Calculated properties

With ωB97M-V//ωB97X-D3(BJ), we obtain for the gas-phase O-loss channel [NbOF2]⁺ → [NbF2]⁺ + O (remark: not checked against measurements; unsure, as CCSD(T) disagrees) a fragmentation energy at 0 K of 6.23 eV.

With ωB97M-V//ωB97X-D3(BJ), we obtain for the gas-phase dissociation SiI(NMe2)3⁻ → Si(NMe2)3 + I⁻ (remark: not checked against measurements; the ion is at best metastable; a dipole-bound anion wouldn't show in this basis) a fragmentation energy at 0 K of 0.38 eV.

With ωB97M-V//ωB97X-D3(BJ), we obtain for the reaction SbHBr⁺(g) → SbBr(g) + H⁺(g) (remark: not checked against measurements) a fragmentation energy at 0 K of 7.62 eV.

Calculations on the gas-phase Br-loss channel [SiOBr]⁺ → [SiO]⁺ + Br with ωB97M-V//ωB97X-D3(BJ) (remark: not checked against measurements) yield a fragmentation energy at 0 K of 3.49 eV.

With ωB97M-V//ωB97X-D3(BJ), we obtain for the reaction ZrOCl2⁺(g) → ZrCl2(g) + O⁺(g) (remark: not checked against measurements) a fragmentation energy at 0 K of 10.72 eV.

With ωB97M-V//ωB97X-D3(BJ), we obtain for the gas-phase reaction OsO3F⁻ → OsO2F⁻ + O (remark: not checked against measurements) a fragmentation energy at 0 K of 4.14 eV.

With ωB97M-V//ωB97X-D3(BJ), we obtain for the gas-phase dissociation Al(nPr)Cl⁺ → Al(nPr)⁺ + Cl (remark: not checked against measurements) a fragmentation energy at 0 K of 4.46 eV.

Calculations on the gas-phase dissociation SiMe2Cl2⁺ → SiMe2Cl + Cl⁺ with ωB97M-V//ωB97X-D3(BJ) (remark: not checked against measurements) yield a fragmentation energy at 0 K of 7.78 eV.

Calculations on the gas-phase reaction MoBr5⁻ → MoBr4⁻ + Br with ωB97M-V//ωB97X-D3(BJ) (remark: not checked against measurements; unsure, as CCSD(T) disagrees) yield a fragmentation energy at 0 K of 2.34 eV.

With ωB97M-V//ωB97X-D3(BJ), we obtain for the gas-phase dissociation SF5⁺ → SF4⁺ + F (remark: not checked against measurements) a fragmentation energy at 0 K of 3.72 eV.

Calculations on the gas-phase Cl-loss channel [CoCl2(AsH3)]⁺ → [CoCl(AsH3)]⁺ + Cl with ωB97M-V//ωB97X-D3(BJ) (remark: not checked against measurements; a ground state's spin is unsure) yield a fragmentation energy at 0 K of 1.79 eV.

Calculations on the gas-phase dissociation PH(NH2)⁺ → PH⁺ + NH2 with ωB97M-V//ωB97X-D3(BJ) (remark: not checked against measurements) yield a fragmentation energy at 0 K of 6.07 eV.

With ωB97M-V//ωB97X-D3(BJ), we obtain for the reaction SiFCl2I⁺(g) → SiFClI(g) + Cl⁺(g) (remark: not checked against measurements) a fragmentation energy at 0 K of 7.86 eV.

Calculations on the gas-phase fragmentation pathway [CuI]⁻ → [I]⁻ + Cu with ωB97M-V//ωB97X-D3(BJ) (remark: not checked against measurements) yield a fragmentation energy at 0 K of 1.19 eV.

Calculations on loss of neutral CF3 from Si(CF3)F⁻ to form SiF⁻ in the gas phase with ωB97M-V//ωB97X-D3(BJ) (remark: not checked against measurements) yield a fragmentation energy at 0 K of 3.67 eV.

Calculations on the gas-phase dissociation RuI2(CO)3⁺ (rearranged) → RuI2(CO)2 + CO⁺ with ωB97M-V//ωB97X-D3(BJ) (remark: not checked against measurements) yield a fragmentation energy at 0 K of 7.21 eV.

With ωB97M-V//ωB97X-D3(BJ), we obtain for the gas-phase dissociation SiMeF2⁺ → SiMeF + F⁺ (remark: not checked against measurements) a fragmentation energy at 0 K of 14.92 eV.

Calculations on the gas-phase dissociation MoCl3(NCMe)2⁺ → MoCl3(NCMe) + MeCN⁺ (NCMe: acetonitrile) with ωB97M-V//ωB97X-D3(BJ) (remark: not checked against measurements) yield a fragmentation energy at 0 K of 6.82 eV.

Calculations on the gas-phase dissociation In(vinyl)⁺ → In + C2H3⁺ with ωB97M-V//ωB97X-D3(BJ) (remark: not checked against measurements) yield a fragmentation energy at 0 K of 3.52 eV.

With ωB97M-V//ωB97X-D3(BJ), we obtain for the gas-phase dissociation GeHF2⁺ → GeF2 + H⁺ (remark: not checked against measurements) a fragmentation energy at 0 K of 5.42 eV.

Calculations on the gas-phase dissociation SiMe2(nPr)⁻ → SiMe(nPr) + CH3⁻ with ωB97M-V//ωB97X-D3(BJ) (remark: not checked against measurements) yield a fragmentation energy at 0 K of 3.53 eV.

With ωB97M-V//ωB97X-D3(BJ), we obtain for the gas-phase dissociation MoO(OEt)⁺ → Mo(OEt) + O⁺ (remark: not checked against measurements) a fragmentation energy at 0 K of 12.90 eV.

Calculations on the gas-phase dissociation CoCl2(tmeda)⁻ → CoCl2⁻ + tmeda (tmeda: tetramethylethylenediamine) with ωB97M-V//ωB97X-D3(BJ) (remark: not checked against measurements) yield a fragmentation energy at 0 K of 0.34 eV.

With ωB97M-V//ωB97X-D3(BJ), we obtain for the gas-phase Br-loss channel [CoBr(CO)2]⁺ → [Co(CO)2]⁺ + Br (remark: not checked against measurements) a fragmentation energy at 0 K of 1.57 eV.

With ωB97M-V//ωB97X-D3(BJ), we obtain for the gas-phase dissociation GaMe2(tBu)⁺ → GaMe(tBu)⁺ + CH3 (remark: not checked against measurements) a fragmentation energy at 0 K of 1.42 eV.

Calculations on the gas-phase dissociation HfH(NMe2)⁻ → Hf(NMe2) + H⁻ with ωB97M-V//ωB97X-D3(BJ) (remark: not checked against measurements) yield a fragmentation energy at 0 K of 2.28 eV.

Calculations on the gas-phase dissociation Sn(hmds)⁺ → Sn⁺ + hmds (hmds: bis(trimethylsilyl)amido) with ωB97M-V//ωB97X-D3(BJ) (remark: not checked against measurements) yield a fragmentation energy at 0 K of 4.54 eV.

With ωB97M-V//ωB97X-D3(BJ), we obtain for gas-phase fragmentation of the TiF2(OH)2⁻ anion to F⁻ and neutral TiF(OH)2 (remark: not checked against measurements) a fragmentation energy at 0 K of 3.32 eV.

Calculations on the gas-phase dissociation AlCl2(NMe3)⁺ → AlCl(NMe3)⁺ + Cl with ωB97M-V//ωB97X-D3(BJ) (remark: not checked against measurements) yield a fragmentation energy at 0 K of 4.93 eV.

Calculations on the gas-phase dissociation NbFCl2⁻ → NbFCl⁻ + Cl with ωB97M-V//ωB97X-D3(BJ) (remark: not checked against measurements; a ground state's spin is unsure) yield a fragmentation energy at 0 K of 4.91 eV.

With ωB97M-V//ωB97X-D3(BJ), we obtain for the gas-phase dissociation Co(allyl)(CO)3⁺ → Co(CO)3 + allyl⁺ (remark: not checked against measurements; the double hybrid and the other functionals disagree) a fragmentation energy at 0 K of 3.37 eV.

With ωB97M-V//ωB97X-D3(BJ), we obtain for gas-phase fragmentation of the TaOBr⁻ anion to O⁻ and neutral TaBr (remark: not checked against measurements; a ground state's spin is unsure) a fragmentation energy at 0 K of 8.22 eV.